Calculated properties

* zincite (zinc oxide), P replacing Zn, 1 out of 24: r²SCAN energy of substitution 2.68 eV
* Ca3Pd2Au in Cmmm, (010) surface, 7.4 Å film: GGA-PBEsol near-Fermi-level density of states (DOS, window half-width ≈ 0.2 eV) 0.418 states/eV per atom